Simulation summary

1. ordered Cd₀.₅Zn₀.₅Te (R3m): PBEsol lowest zone-centre optic mode frequency (negative when imaginary) 24.93 cm^-1
2. Cd₃SnS₂Te₂ (P3m1), at 6 GPa: PET-OMat-S (machine-learned potential) (remark: without LO-TO splitting) highest-frequency Γ mode without LO–TO splitting 285 cm^-1